formula	space group	case	method	remark	result
ZrHfI3BrCl2	P1	-	MACE-MPA-0 (machine-learned potential)	doubtful: it includes the strain energy of another functional's geometry	formation energy per atom -1.42 eV/atom
Sc6IrAg5	Cmmm	(010) surface, 14.3 Å film	HSE06	doubtful: it includes the strain energy of another functional's geometry	surface energy σ 1.18 J/m^2
AgPdRb2F6	I4/mmm	neutral fluorine monovacancy (site 1 of 2), 30-atom cell	PBEsol	-	mean radial shift ⟨Δr⟩ of the defect's first neighbours (negative if inward) -0.229 Å; maximum host-atom displacement 0.306 Å
Mo2TaN3	P-31m	neutral molybdenum monovacancy (site 1 of 3), 36-atom cell	AM05	doubtful: the average over energy may be far from the value at the Fermi level itself, and can even change the other way	density of states within about 0.4 eV of the Fermi energy 0.362 states/eV per atom
Ti3CS	Cmcm	-	r2SCAN	-	density of states within about 0.4 eV of the Fermi energy 0.439 states/eV per atom
Nb3CN2	P-6m2	F substituting for N (site 2 of 3), 1 in 16	r²SCAN+D3(BJ)	-	density of states within about 0.4 eV of the Fermi energy 0.310 states/eV per atom
Al2CuNi	R3m	-	r2SCAN	-	calculated energy gap 0.00 eV
NaO2Cl	C2/c	(100) surface plane, 5.8 Å film	PBEsol	-	E_vac − E_VBM 5.25 eV